DFT-HSE06 predicts that a (100) film of Nb2In5 (about 10 Å thick, with Zn for the outermost In) has a calculated band gap of 0.0 eV.
r2SCAN+SOC gives a neutral As vacancy (site 3 of 4) in In7PAs4Sb2 [R3m] (42-atom cell, from the pure elements) (remark: doubtful: it includes the strain energy of another functional's geometry) an E_form of 2.5 eV.
DFT-r2SCAN gives Zn(Ni) (4-fold site) in orthorhombic B3Ni5 [Fmmm] (1 in 20) a lattice parameter a of 7.371 angstrom, a unit cell dimension b of 7.381 angstrom, a lattice parameter c of 10.03 angstrom, an average bond length at the dopant site (4 nearest neighbors) of 2.171 angstrom and a relative change in mean atomic volume of 1.107 %.
PET-MAD-S 1.6 (machine-learned potential) predicts that neutral V(Tl) in monoclinic Br2Cl4Tl2W [C2/m] (36-atom cell, from the pure elements) has an E_form of 0.8 eV.